DFT results

We ran HSE06 on the (110) surface of HgTl (space group Pm-3m) (10.6 Å film) (remark: doubtful: it includes the strain energy of another functional's geometry) and found that its γ$_{surf}$ is 0.2 J/m².
We ran r2SCAN+rVV10 on Ru substituting for Co in Nb2CoNi3 (space group P63/mmc) (1 in 6) (remark: doubtful) and found that its cell spin magnetic moment is 15.25 μ_B.
When a slab model of the (110) surface of CV$_2$ (~7 Å thick, outermost V replaced by Mo) is calculated with HSE06, the electron work function is 3.3 eV.
We ran AM05 on tetragonal SrMg$_6$AlIn (space group #99) (remark: doubtful: it includes the strain energy of another functional's geometry) and found that its alloy formation enthalpy from the P4/mmm parent compounds SrMg$_6$Al$_2$ and SrMg$_6$In$_2$ is -0.612 meV per atom.
We ran r2SCAN on neutral antisite gallium on the cobalt sublattice (Ga$_{\mathrm{Co}}$) in rhombohedral Mg$_2$Co$_3$Ga (space group #166) (24-atom supercell) and found that its average displacement of first-nearest-neighbor atoms away from the defect site is 0.045 Å and its maximum change in position of a host atom is 0.096 Å.
When a nickel atom occupying a mercury lattice site (Ni$_{\mathrm{Hg}}$) in stannite-type Cu$_2$HgGeS$_4$ (substitution level 1/4) is calculated with GAM (remark: doubtful: the moment doesn't fit the electron count, so bands are partly filled on this k-mesh), the cell spin magnetic moment is 1.779 μ_B and the largest local spin magnetic moment μ$_{spin}$ is 0.991 μ_B.
When a (11-20)-oriented surface of hexagonal Ni$_3$GeSi (space group #187) (11.4 Å thin film) is calculated with mBEEF, the electron work function is 5.0 eV.
When a germanium atom occupying an aluminum lattice site (Ge$_{\mathrm{Al}}$) in trigonal MnIr$_3$Al$_2$ (space group #164) (substitution level 1/12) is calculated with PBEsol, the substitution energy E$_{sub}$ is 1.6 eV.